Calculated properties

Compound  System  Theory  Remark  Maxwellian-averaged ionization rate coefficient at an electron temperature of 2 eV [m³/s]  Maxwellian-averaged ionization rate coefficient at an electron temperature of 3 eV [m³/s]  Maxwellian-averaged ionization rate coefficient at an electron temperature of 5 eV [m³/s]  Maxwellian-averaged ionization rate coefficient at an electron temperature of 10 eV [m³/s]
gaseous SnFBr3  name: tribromofluorotin  binary-encounter-Bethe (BEB) theory on G0W0 levels//ωB97X-D3(BJ)  not checked against measurements  3.3e-16  3.2e-15  2.3e-14  1.2e-13
gaseous AsMe2(OtBu)  name: (tert-butoxy)dimethylarsine  binary-encounter-Bethe (BEB) theory on Hartree-Fock orbitals with an ωB97M-V threshold  not checked against measurements  5.3e-16  4e-15  2.6e-14  1.4e-13
gaseous BMe2(OH)  name: hydroxydimethylborane  binary-encounter-Bethe (BEB) theory on G0W0 levels//ωB97X-D3(BJ)  not checked against measurements  1.1e-16  1.3e-15  1e-14  6.3e-14
gaseous ScCl3(OH2)  name: aquatrichloroscandium  binary-encounter-Bethe (BEB) theory on G0W0 levels//ωB97X-D3(BJ)  not checked against measurements  3.4e-16  3.3e-15  2.3e-14  1.2e-13
gaseous P(OH)(OiPr)2  name: hydroxydiisopropoxyphosphine  binary-encounter-Bethe (BEB) theory on Hartree-Fock orbitals with an ωB97M-V threshold  not checked against measurements  3.3e-16  3e-15  2.2e-14  1.3e-13
gaseous InCl3(NCMe)  name: (acetonitrile)trichloroindium  binary-encounter-Bethe (BEB) theory on G0W0 levels//ωB97X-D3(BJ)  not checked against measurements  4.5e-16  4.1e-15  2.8e-14  1.4e-13
gaseous PMe2(NEtMe)  name: (ethylmethylamino)dimethylphosphine  binary-encounter-Bethe (BEB) theory on G0W0 levels//ωB97X-D3(BJ)  not checked against measurements  7.7e-16  5.3e-15  3.2e-14  1.6e-13
gaseous TaF5(py)  name: pentafluoro(pyridine)tantalum  binary-encounter-Bethe (BEB) theory on G0W0 levels//ωB97X-D3(BJ)  not checked against measurements  1.8e-16  2e-15  1.7e-14  1.1e-13